bare anatase TiO2(101), N atom (in C4H12HfN2; bonded to 2 C and Hf, and to Ti of the surface) of the adsorbed product of the step Hf(NMe2)3* → Hf(NMe2)2* + NMe2* (earlier: Hf(NMe2)4 dissociates at its bond to NMe2), coverage 0.86 per nm²; HSE06 ΔSCF on r2SCAN+rVV10 geometries (remark: not checked against measurements; the product may have lower forms); core-level N 1s binding-energy shift (relative to N bonded to 2 C and Hf in gaseous Hf(NMe2)4) 0.42 eV
m-ZrO2, F_O-C_O pair, charge 0, spin 1/2, on the O site with 4 Zr at a mean 2.21 Å and the O site with 3 Zr at a mean 2.09 Å, about C1 symmetry, nucleus: Zr with 5 O at 2.03 to 2.30 Å, 1 C at 2.20 Å and 1 F at 2.35 Å, 2.2 Å from the atom with the most spin; PBEsol on HSE06 geometries (remark: this charge is never the stable one; the sign means little, as η is near 1); quadrupole coupling eQVzz/h of ⁹¹Zr -40.2 MHz
wurtzite AlN [P63mc], Ge_Al-B_Al pair, charge +1, Cs symmetry, local vibrational mode: the 2nd highest of 2, in a phonon gap; r2SCAN (remark: its lab check passed, but had no case like this); isotope shift of the harmonic wavenumber (¹⁰B in place of ¹¹B at the defect's B) 4.3 cm-1
amorphous oxide of Ga and Zn in the atomic ratio 1:1, O atom (neighbours Ga at 1.84 Å (which has 4 O), Zn at 2.01 Å (4 O), Zn at 2.04 Å (4 O), Ga at 2.22 Å (5 O)), quenched, defect-free, sample ID 7, 1 eV broadening applied, energy calibrant: measured ZnO peak; LAK with a full core hole on r2SCAN geometries (remark: such values missed their lab check; a learned potential made the glass); onset of the O K-edge absorption (where the cross-section reaches 0.25 Mb) 532.18 eV; centroid of the O K-edge absorption (over 528 to 548 eV) 538.49 eV; peak energy of the O K-edge absorption (1st of 2 peaks) 534.7 eV; peak energy of the O K-edge absorption (2nd of 2 peaks) 543.5 eV
CF3C(O)2CHC(CF3)O* + O* → CF3C(O)2CC(CF3)O* + OH* step on the (100) surface of Ir; rev-vdW-DF2; C-H distance in the transition state (breaking bond) 1.44 Å; H-O distance in the transition state (forming bond) 1.27 Å; magnitude of the transition state's imaginary frequency (rigid slab) 1541 cm-1; net Bader charge on the adsorbate in the transition state -1.87 e; zero-point correction to the forward barrier -0.14 eV
β-Ga2O3 [C2/m], Mg_Ga-Fe_Ga pair, charge 0, spin 2, on the Ga site with 6 O at a mean 2.00 Å and the Ga site with 6 O at a mean 2.00 Å, about C1 symmetry, nucleus: O with 2 Ga at 1.83 to 1.84 Å and 1 Fe at 1.97 Å, 1.97 Å from the atom with the most spin; r2SCAN on HSE06 geometries; quadrupole coupling eQVzz/h of ¹⁷O 5.59 MHz; net spin on the atom (in its Voronoi cell) 0.152 electrons
transition state in the aqueous cleavage of the Mo-N bond of MoO2(OH)-NHMoO2OH (a cluster model of the oxidised surface of a nitride of Mo) by water, 3 further explicit waters, in pure water, hydrolysis; at this point: Mo-N breaks; ωB97M-V/SMD//B3LYP-D4; Mo-N Wiberg bond order (bond to the leaving group) 0.05; intrinsic atomic orbital charge on the central Mo 1.94 e; intrinsic atomic orbital charge on the leaving N -0.94 e
4H-SiC, complex of a vanadium-on-Si substitution and a Cl-on-C substitution, 4H polytype, charge +2, spin 1, on the quasi-cubic site of C and the quasi-cubic site of Si, about C3v symmetry, nucleus: Si with 4 C at 1.85 to 1.93 Å, 2.68 Å from the atom with the most spin, mean of 3 alike; PBEsol on HSE06 geometries; net spin on the atom (in its Voronoi cell) 0.025 electrons
gas-phase reaction of Ru(CH2CHCHCH2)(CO)2 with CH3OH giving the oxidative-addition product RuH(CH2CHCHCH2)(CH3O)(CO)2; ωB97X-D3(BJ) (remark: a species has a lower, rearranged form); Hirshfeld charge on the Ru in the product 0.33 e
HfSi2 [Cmcm], freestanding 0.83 nm (110) film, 14 atomic planes thick, silicon outermost on each side, initially 0.38 Å from the silicon plane beneath, conduction along [001] at 300 K; RPBE on rescaled r2SCAN geometries (remark: not checked against measurements); ballistic conductance per width 4.67 G₀/nm; ballistic conductance per cross-sectional area 0.433 ×10¹⁵ S/m²; ratio to the bulk's ballistic conductance per area 1.01; ratio to the bulk's conductivity (at the same constant relaxation time) 0.655
m-phase HfO2 (P21/c) containing silicon at 3.12% and cerium at 3.12% of all cations, zero external stress, random alloy modelled by one Hf30SiCeO64 SQS; r2SCAN+rVV10; monoclinic angle 99.2 degrees; volume per cation site 34.47 Å³
the aqueous half-reaction [CuF4(H2O)2]⁻ + e⁻ ⇌ [CuF4]²⁻ + 2 H2O; ωB97M-V/C-PCM//B3LYP-D4 with no outer waters and a literature proton hydration energy (remark: the same calculation in ωB97M-V/SMD missed its lab check); standard reduction potential vs SHE 2.31 V
reaction Co(Me-amd)2* + H* → Co(Me-amd)* + HMe-amd* on Co/Si-terminated CoSi2(110), HMe-amd: N,N'-dimethylacetamidine, Me-amd: N,N'-dimethylacetamidinate; RPBE//rev-vdW-DF2 (remark: the saddle is only one stage's, and another may be higher; DFT didn't follow the whole path); activation barrier from the separately adsorbed reactants 1.01 eV
CoCp(CO)2 adsorbed on hydroxylated wurtzite ZnO(10-10), with 3.0 terminal OH, 3.0 bridging OH and 3.0 H2O per nm², associative (non-dissociative) adsorption at 0.75 nm⁻²; r2SCAN+rVV10; shortest nonbonded distance from adsorbate Co to surface H 2.39 Å; largest change in Co-C bond length on adsorption 0.036 Å; largest change in C-C bond length on adsorption -0.025 Å
Mo((CH3)3CN)2Cl2 adsorbed on Mo(110) precovered with 9.1 CO per nm², 1.75 nm² cell; rev-vdW-DF2 (remark: the surface itself rearranges; the layer rearranges into a higher form than its reference, and a lower one may exist; it may split as it lands; a ligand has nearly left the adsorbed molecule); shortest bond from adsorbate Mo to surface Mo 2.57 Å; shortest bond from adsorbate H to surface Mo 2.14 Å; shortest bond from adsorbate N to surface Mo 1.98 Å; shortest bond from adsorbate Cl to surface Mo 2.45 Å; longest C-C bond length within the adsorbate 1.54 Å; longest Mo-N bond length within the adsorbate 1.93 Å
rhombohedral AlF₃, Bi replacing Al; r2SCAN with HSE06 band edges (remark: spin-orbit coupling matters here, and is left out; the host's gap may be too narrow); transition level above valence band (+1/0) 2.52 eV; transition level below conduction band (+1/0) 8.00 eV
alpha-quartz SiO2 [P3221], K_i-C_O pair, spin magnetic moments of 1 and 2 μB in charge states +2 and +1, respectively, metastable in charge state +1; r2SCAN (remark: it has rearranged away from the named sites; a lower electronic state was found; from an extrapolated curve; such values missed their lab check); relaxation energy (charge +2, from the geometry of charge +1) 2.18 eV
Al [Fm-3m], germanium atoms randomly occupying aluminum lattice sites, 25.0 defects per 100 lattice sites; PBEsol; root-mean-square displacement of the atoms from their lattice sites 0.08 Å; largest principal strain against the perfect crystal at equal volume (in any cell, uncertain by up to 2 points) 2.2 %
zircon-type HfSiO4, v_Hf-Ti_Hf pair, defect charge of 0; r2SCAN (remark: such values missed their lab check, which had only other elements; the frozen core may make Hf's shifts 10 to 20% too large); initial-state Hf 4f binding-energy shift from the perfect crystal (one atom 4.5 Å from the defect's centre) -0.35 eV
dissociation of adsorbed CH3CH2OH into CH3CHOH* and H* on Ru(0001) bearing 1.3 2,3-dimethyl-1,3-butadiene per nm², 1.59 nm² cell, dmbd: 2,3-dimethylbutadiene; RPBE//rev-vdW-DF2; reverse activation barrier from the separately adsorbed products 0.66 eV
polar orthorhombic (Pca21) ZrO2 with In on 6.25% of the cation sites and compensating vacancies on 1.56% of the O sites, uniform switching through the tetragonal structure, (111) film, ε_biax = -2%, one quasirandom Zr30In2O63 cell; r2SCAN (remark: the same calculation in r2SCAN+rVV10 missed its lab check; real films switch at far lower fields); intrinsic coercive field from the path's steepest slope (forward) 6.2 MV/cm; intrinsic coercive field from the path's steepest slope (backward) 6.1 MV/cm
(2×1)-reconstructed Si(001) slab with the remaining surface sites capped by Cl atoms, reaction B(CH3)3(g) → B(CH3)2* + CH3* (dissociative adsorption) at the two atoms of one dimer (bare Si and bare Si), periodic cell with a 2.36 nm² cross section; transition-state theory on rev-vdW-DF2//r2SCAN+rVV10 (remark: r2SCAN+rVV10 missed its lab check on barriers); log10 of the rate of crossing the barrier in s⁻¹ (from the gas at 1 Torr, per free site, 400 °C) 2.7; log10 of the rate of crossing the barrier in s⁻¹ (from the gas at 1 Torr, per free site, 600 °C) 2.4; log10 of the rate of crossing the barrier in s⁻¹ (from the gas at 1 Torr, per free site, 800 °C) 2.2; log10 of the rate of crossing the barrier in s⁻¹ (from the gas at 1 Torr, per free site, 1000 °C) 2.1; log10 of the rate constant of crossing the barrier in s⁻¹ (from the adsorbed state, 400 °C) 10.0; log10 of the rate constant of crossing the barrier in s⁻¹ (from the adsorbed state, 600 °C) 10.2
Hf-for-Ti substitution at one site 2.2 Å below the TiN(100) surface; rev-vdW-DF2; height of Hf above the clean surface's top atoms -2.17 Å; displacement of Hf from the lattice site 0.03 Å; distance from Hf to the nearest N 2.16 Å; distance from Hf to the nearest Ti 2.96 Å; Bader charge of Hf 1.90 e; largest displacement of a host atom 0.06 Å
the aqueous cleavage of the In-O bond of In(OH)2(H2O)-OIn(OH)2(H2O) (a cluster model of In2O3) by HF, 3 further explicit waters, etchant at 1 mol/L, a path on which the metal first binds the new group; r2SCAN-D4/SMD//B3LYP-D4 (remark: this method missed its lab check; includes the metal's uptake of water; the metal may hold too few waters; forms with a further bridge, which can be much lower, were left out); Gibbs energy of the reactant complex relative to the separated reactants (25 °C) -83.4 kJ/mol; Gibbs energy of the first transition state relative to the separated reactants (In-F forms, 25 °C) -52.5 kJ/mol; Gibbs energy of the second transition state relative to the separated reactants (In-O breaks, 25 °C) -60.9 kJ/mol; Gibbs energy of the product complex relative to the separated reactants (25 °C) -63.6 kJ/mol
a Si dangling bond (backed by two Si and one O) with B in place of the Si near the interface of SiO2 on Si(001), 1.3 Å into the Si from interface 1; HISS (remark: one site in one model; not checked against measurements); passivation reaction energy (negative if exothermic) exchanging atoms with α-rhombohedral B and Si (Fermi level at mid-gap of Si) -0.32 eV
surface-fluorinated monoclinic HfO2(-111) (F coverage: 18.3 atoms/nm²), reaction Hf* + en(g) → Hf(en)* (en = ethylenediamine) at a top Hf atom (originally bonded to 6 F; already out on the surface, 6.3 Å from its lattice site), rebuilt surface, 1.31 nm² simulation cell; ωB97M-V//r2SCAN+rVV10 (remark: not checked against measurements; includes a rearrangement of the surface; the surface has many rebuilt forms, and lower ones may exist; the surface is metastable, as it has a lower form); reaction energy of the ligand's uptake -3.11 eV
zinc-blende GaP, Zn_Ga-Cd_Ga pair, charge -1, spin 1/2, about Cs symmetry, nucleus: Ga with 4 P at 2.31 to 2.37 Å, 2.31 Å from the atom with the most spin, mean of 2 alike; HSE06 (remark: the isotropic part lacks core polarization); isotropic ⁶⁹Ga hyperfine coupling a -45.6 MHz; axial ⁶⁹Ga hyperfine coupling b (A∥ = a + 2b) -1.02 MHz
GaSb (F-43m) with Ge on 6.25% of the Ga sites (1.1×10²¹ cm⁻³), periodic array of neutral dopants, at the undoped r2SCAN+rVV10 lattice, no spin-orbit coupling; LAK on r2SCAN geometries (remark: not checked against measurements); shift of the valence band edge on doping (aligned at the host's cores) -0.067 eV; spectral weight kept by the valence band edge 99 %; share of the valence band edge on Ge 1.2 %; shift of the conduction band edge on doping (aligned at the host's cores) -0.301 eV; spectral weight kept by the conduction band edge 77 %; share of the conduction band edge on Ge 9.1 %
amorphous oxide with a metal composition of In:Ga:Zn = 1:4:1, O atom (bonded to 1 In and 2 Ga; 3.05 Å from the defect) at interstitial H (charge -1; as a hydroxyl; nearest metals Zn at 2.4 Å, Ga at 2.5 Å, Zn at 2.6 Å, Ga at 2.6 Å and In at 3.1 Å); LAK on r2SCAN geometries (remark: such values missed their lab check; a learned potential made the glass; metals trap two of the electrons, and in HSE06 such forms are almost never as stable as charge +1; includes a lasting rearrangement of the glass); quadrupole coupling C_Q of ¹⁷O 4.89 MHz
an O vacancy with added 2 H near the interface of amorphous Al2O3 on β-Ga2O3(-201), 0.7 Å into the amorphous Al2O3 from interface 2; HISS (remark: one site in one model; a lower structure may be missing; the passivant doesn't stay bonded at the defect; its depth differs with its charge; not checked against measurements); binding energy (positive if bound) relative to 2 free H atoms (Fermi level at the VBM of β-Ga2O3) 12.13 eV; binding energy (positive if bound) relative to 2 free H atoms (Fermi level at mid-gap of β-Ga2O3) 6.78 eV
luzonite Ga0.75Al0.25As, Sc_Al, ordered alloy, elemental reference states for all atomic chemical potentials; r2SCAN with HSE06 band edges (remark: not checked against measurements); formation energy with Fermi level in mid gap -0.30 eV; most stable charge with Fermi level in mid gap 0.00 e
the aqueous cleavage of the Hf-O bond of Hf(OH)3-OAl(OH)2(H2O) (a cluster model of doped or mixed HfO2) by F⁻, 3 further explicit waters, etchant at 1 mol/L, a path on which the metal first binds the new group; LC-ωPBE-D3(BJ)/SMD//B3LYP-D4 (remark: this method missed its lab check; includes the metal's uptake of water; the metal may hold too few waters; forms with a further bridge, which can be much lower, were left out); Gibbs energy of the second transition state relative to the separated reactants (Hf-O breaks, 25 °C) -38.3 kJ/mol